Calculated properties

GaIn$_{5}$As$_{2}$Sb$_{4}$ (P3m1) was studied in PET-OMat-S (machine-learned potential), where its second-order elastic constant C$_{44}$ equals 17.22 GPa, its Poisson's ratio (Hill) equals 0.293, its hardness (Vickers, empirical estimate) equals 2.882 GPa, its aggregate compressional wave velocity V$_{P}$ equals 3.498 km/s, its shear sound speed (polycrystalline) equals 1.893 km/s and its Debye temperature from elastic wave velocities equals 195.5 K.
ScGa$_{4}$YN$_{6}$ (P3m1) was studied in SevenNet-l3i5 (machine-learned potential) (remark: doubtful: the cell is unstable against strain in DFT), where its second-order elastic constant C$_{44}$ equals 31.61 GPa, its Poisson's ratio (Hill) equals 0.344, its aggregate compressional wave velocity V$_{P}$ equals 6.602 km/s, its shear sound speed (polycrystalline) equals 3.218 km/s and its Debye temperature from elastic wave velocities equals 454.6 K.
Within PET-OMat-S (machine-learned potential), RuSrGe$_{3}$ (I4mm) is found to have a second-order elastic constant C$_{44}$ of 26.44 GPa, a Poisson's ratio (Hill) of 0.336, an aggregate compressional wave velocity V$_{P}$ of 4.092 km/s, a shear sound speed (polycrystalline) of 2.033 km/s and a Debye temperature from elastic wave velocities of 246.7 K.
Within PET-MAD-S 1.6 (machine-learned potential), β-Sn$_{3}$N$_{4}$ (P6$_{3}$/m) is found to have a second-order elastic constant C$_{44}$ of 31.09 GPa, a Poisson's ratio (Hill) of 0.368, a hardness (Vickers, empirical estimate) of 5.107 GPa, an aggregate compressional wave velocity V$_{P}$ of 5.263 km/s, a shear sound speed (polycrystalline) of 2.407 km/s and a Debye temperature from elastic wave velocities of 315.7 K. When Sn3N4 (γ, spinel, Fd-3m) is measured, the Vickers hardness is 11 GPa.
Within PET-OMat-S (machine-learned potential), Ni$_{6}$SiSb (P4/mmm) is found to have a second-order elastic constant C$_{44}$ of 95.34 GPa, a Poisson's ratio (Hill) of 0.310, an aggregate compressional wave velocity V$_{P}$ of 5.745 km/s, a shear sound speed (polycrystalline) of 3.016 km/s and a Debye temperature from elastic wave velocities of 441.0 K.
FeW$_{5}$ (P4/mmm) was studied in MACE-MPA-0 (machine-learned potential), where its second-order elastic constant C$_{44}$ equals 108.3 GPa, its Poisson's ratio (Hill) equals 0.338, its aggregate compressional wave velocity V$_{P}$ equals 5.208 km/s, its shear sound speed (polycrystalline) equals 2.579 km/s and its Debye temperature from elastic wave velocities equals 347.5 K.
Within PBEsol, InGa2B2P5 (R3m) is found to have a second-order elastic constant C$_{44}$ of 51.96 GPa, a Poisson's ratio (Hill) of 0.258, a hardness (Vickers, empirical estimate) of 8.237 GPa, an aggregate compressional wave velocity V$_{P}$ of 6.386 km/s, a shear sound speed (polycrystalline) of 3.648 km/s and a Debye temperature from elastic wave velocities of 465.3 K.
Within WC, ZnNiBaBr$_{6}$ (P312) is found to have a second-order elastic constant C$_{44}$ of 14.77 GPa, a largest atomic spin magnetic moment of 1.361 μB, a Poisson's ratio (Hill) of 0.345, an aggregate compressional wave velocity V$_{P}$ of 3.195 km/s, a shear sound speed (polycrystalline) of 1.553 km/s and a Debye temperature from elastic wave velocities of 167.4 K.
AlKRb$_{2}$F$_{6}$ (P-3m1) was studied in SevenNet-l3i5 (machine-learned potential), where its second-order elastic constant C$_{44}$ equals 5.40 GPa, its Poisson's ratio (Hill) equals 0.198, its aggregate compressional wave velocity V$_{P}$ equals 2.957 km/s, its shear sound speed (polycrystalline) equals 1.815 km/s and its Debye temperature from elastic wave velocities equals 211.4 K.
CuHgSTe (R3m) was studied in MACE-MPA-0 (machine-learned potential), where its second-order elastic constant C$_{44}$ equals 8.50 GPa, its Poisson's ratio (Hill) equals 0.390, its aggregate compressional wave velocity V$_{P}$ equals 2.898 km/s, its shear sound speed (polycrystalline) equals 1.229 km/s and its Debye temperature from elastic wave velocities equals 139.4 K.
Within PET-MAD-S 1.6 (machine-learned potential), RbHg$_{4}$P$_{2}$Bi (R-3m) is found to have a second-order elastic constant C$_{44}$ of 13.22 GPa, a Poisson's ratio (Hill) of 0.298, an aggregate compressional wave velocity V$_{P}$ of 2.713 km/s, a shear sound speed (polycrystalline) of 1.454 km/s and a Debye temperature from elastic wave velocities of 157.5 K.
MoNiF$_{6}$ (R-3) was studied in MACE-MPA-0 (machine-learned potential), where its second-order elastic constant C$_{44}$ equals 32.56 GPa, its Poisson's ratio (Hill) equals 0.132, its aggregate compressional wave velocity V$_{P}$ equals 3.865 km/s, its shear sound speed (polycrystalline) equals 2.518 km/s and its Debye temperature from elastic wave velocities equals 338.9 K.
Ba$_{3}$STe$_{2}$ (I4/mmm) was studied in PET-OMat-S (machine-learned potential), where its second-order elastic constant C$_{44}$ equals 12.93 GPa, its Poisson's ratio (Hill) equals 0.251, its aggregate compressional wave velocity V$_{P}$ equals 3.406 km/s, its shear sound speed (polycrystalline) equals 1.964 km/s and its Debye temperature from elastic wave velocities equals 188.2 K.
Within PET-MAD-S 1.6 (machine-learned potential), CdHg$_{3}$Se$_{2}$Te$_{2}$ (R3m) is found to have a second-order elastic constant C$_{44}$ of 10.64 GPa, a Poisson's ratio (Hill) of 0.368, an aggregate compressional wave velocity V$_{P}$ of 2.834 km/s, a shear sound speed (polycrystalline) of 1.294 km/s and a Debye temperature from elastic wave velocities of 136.2 K.
AuMoZrHf (F-43m) was studied in HSE06, where its second-order elastic constant C$_{44}$ equals 66.79 GPa, its Poisson's ratio (Hill) equals 0.338, its aggregate compressional wave velocity V$_{P}$ equals 4.404 km/s, its shear sound speed (polycrystalline) equals 2.177 km/s and its Debye temperature from elastic wave velocities equals 273.8 K.
AlCu$_{2}$Pt (P4/mmm) was studied in PET-OMAD-S (machine-learned potential), where its second-order elastic constant C$_{44}$ equals 87.29 GPa, its Poisson's ratio (Hill) equals 0.324, its aggregate compressional wave velocity V$_{P}$ equals 4.846 km/s, its shear sound speed (polycrystalline) equals 2.475 km/s and its Debye temperature from elastic wave velocities equals 352.6 K.